Benchmark for parahopeite (Zn3(PO4)2·4H2O)

Formation energy. Calculations give -1.624 eV/atom with DFT-r2SCAN. Measurements give -4077.8 kJ/mol for Zn3(PO4)2(H2O)4, or -1.6905 eV/atom (formation enthalpy, parahopeite, 298 K).

Density. Calculations give 3.31 g/cm³ with DFT-r2SCAN. In the lab it is 3.31 g/cm³ (parahopeite, specific gravity).